## Ta<sub>4</sub>VMo (I4/mmm, #139)
WC results
average DOS within approximately ±0.4 eV of the Fermi level: 1.254 states/eV per atom

## Sn<sub>2</sub>GeSe<sub>6</sub> (C2/m, #12), nanosheet, 1 monolayer
PBEsol+D3 results
VBM depth below vacuum: 5.72 eV

## CdCl2-type CdBr<sub>2</sub>, nanosheet, 1 monolayer
LDA results
EA: 4.31 eV

## MgAg2GeO4 (I-4)
GGA-PBEsol results
formation energy: -1.33 eV atom⁻¹

## VSnSSe<sub>3</sub> (Pm, #6)
BEEF-vdW results
atomic volume: 25.4 Å³/atom

## HfNi<sub>12</sub>Al<sub>3</sub> (P4/mmm, #123)
r²SCAN results
average DOS within approximately ±0.4 eV of the Fermi level: 0.573 states/eV per atom
spin polarization near the Fermi level: -46.11 %
maximum atom-resolved spin moment: 0.360 Bohr magnetons

## Pd<sub>2</sub>In<sub>3</sub> (P-3m1, #164), Hf<sub>Pd</sub>, site fraction 1/12
r²SCAN results
remark: doubtful
energy of substitution: 2.11 eV

## TaNb7 (I4/mmm), (100) surface, 11.6 Å film
WC results
vacuum work function: 4.29 eV

## Hf<sub>4</sub>InC<sub>2</sub>Sb, (11-20) slab, thickness ≈ 8 Å, indices referred to the ordered cell
r²SCAN results
vacuum work function: 3.68 eV

## Cs<sub>2</sub>PaF<sub>7</sub> (C2/c, #15), (0 0 1) slab, thickness t = 13.9 Å
r²SCAN results
EA: 3.58 eV

## Sc4HfTiO10 (Cm), neutral Sc vacancy (site 3 of 4), 48-atom cell
HSE06 results
calculated largest spacing between adjacent energy levels near the Fermi level: 2.622 eV
calculated E<sub>gap</sub> (HOMO-LUMO): 0.187 eV
net magnetic moment of the simulation cell (spin only): 3 Bohr magnetons
maximum atom-resolved spin moment: 0.812 Bohr magnetons

## Rb<sub>4</sub>CuSi<sub>2</sub>O<sub>7</sub> (P-1, #2), N<sub>O</sub> (site 3 of 4), site fraction 1/14
r²SCAN results
energy of substitution: 5.41 eV

## Ca<sub>6</sub>Cu<sub>6</sub>As<sub>3</sub>PSb<sub>2</sub> (P-6, #174)
r²SCAN results
crystallographic density D<sub>x</sub>: 5.278 g/cm3
avg. NN distance r<sub>NN</sub>: 2.730 Å
lattice parameter a: 6.906 Å
unit-cell edge length c: 8.540 Å
mean separation ⟨d⟩ between arsenic and its 9 closest neighbors: 2.857 Å
mean separation ⟨d⟩ between phosphorus and its 9 closest neighbors: 2.794 Å

## RuRh<sub>7</sub> (Fm-3m, #225), neutral O<sub>i</sub>, 32-atom supercell, Rh-rich conditions
HSE06 results
remark: doubtful: it includes the strain energy of another functional's geometry
formation energy: 0.62 eV

## Cu3Au-type Pt<sub>3</sub>In, Cd<sub>Pt</sub>, site fraction 1/24
HSE06 results
average DOS within approximately ±0.4 eV of the Fermi level: 0.484 states/eV per atom

## Y<sub>2</sub>Al<sub>3</sub>Si<sub>2</sub> (C2/m, #12), (0 0 1) slab, thickness t = 6.4 Å
HSE06 results
remark: doubtful: it includes the strain energy of another functional's geometry
surface energy per unit area: 1.25 J/m²

## Li2MgIr (P-43m), Ca substituting for Mg (next to 4 Ir, 4 Li and 6 Mg), 1 in 8
HSE12s results
average DOS within approximately ±0.4 eV of the Fermi level: 0.262 states/eV per atom

## Ta<sub>2</sub>NiS<sub>4</sub> (P-3m1, #164), nanosheet, 1 monolayer
v2-sregTM results
average DOS within approximately ±0.2 eV of the Fermi level: 0.433 states/eV per atom
spin polarization near the Fermi level: -4.00 %
maximum atom-resolved spin moment: 0.833 Bohr magnetons

## mu-phase Ta<sub>7</sub>Ni<sub>6</sub>, W<sub>Ta</sub> (15-fold site), site fraction 1/28
r²SCAN results
average DOS within approximately ±0.4 eV of the Fermi level: 0.880 states/eV per atom

## Rb<sub>2</sub>CdF<sub>2</sub>Cl<sub>2</sub> (I4/mmm, #139)
HISS results
calculated direct gap E<sub>g</sub>,dir: 6.367 eV

## Ru<sub>3</sub>GaAl<sub>2</sub> (Cmmm, #65), neutral V<sub>Ga</sub>, 24-atom simulation cell, with respect to the elemental phases
HSE06 results
remark: doubtful: it includes the strain energy of another functional's geometry
formation energy: 4.69 eV

## MgCd<sub>3</sub>Zn<sub>2</sub>Se<sub>6</sub> (Cm, #8)
r²SCAN results
formation energy: -0.88 eV atom⁻¹

## Sr4HfCoO8 (Cmmm), neutral Sr vacancy (site 2 of 2), 28-atom cell
r²SCAN results
avg. 1NN radial relaxation around the defect (+ outward, − inward): 0.119 Å
largest host-atom relaxation distance: 0.253 Å

## Ti<sub>2</sub>V<sub>3</sub>C<sub>4</sub> (C2/m, #12), W<sub>V</sub> (5-fold site), site fraction 1/9
r²SCAN results
lattice parameter a: 9.854 Å
lattice constant b: 2.971 Å
unit-cell edge length c: 7.303 Å
average distance from the impurity site to the 5 nearest atoms: 2.106 Å
ΔV/V (per-atom volumes): 1.218 %